Calculations on a regular Hf-O bond near the interface of orthorhombic Hf0.5Zr0.5O2(100) on amorphous SiO2 (0.2 Å into the orthorhombic Hf0.5Zr0.5O2 from interface 1, total charge 0, reaction: among the atoms of Hf-O + H2O, a step that breaks Hf-O, O-Si and O-H and forms O-H) with HISS (remark: one path at one site in one model; a more direct path may be much lower; not checked against measurements) yield a saddle-point energy relative to the neutral site and H2O at infinite separation of 0.13 eV. Calculations on a regular Si-N bond near the interface of nitrided SiO2 on 4H-SiC(11-20) (0.8 Å into the 4H-SiC from interface 1, total charge 0, reaction: among the atoms of Si-N + H2O, a step that breaks Si-O and O-H and forms Si-O, Si-O and N-H) with RPBE (remark: one path at one site in one model; a more direct path may be much lower; not checked against measurements) yield a saddle-point energy relative to the neutral site and H2O at infinite separation of 2.82 eV.